{"compound": "CuAl7", "space_group": "R-3m", "method": "PET-OMAD-S (machine-learned potential)", "atomic volume [Å³ per atom]": 15.5}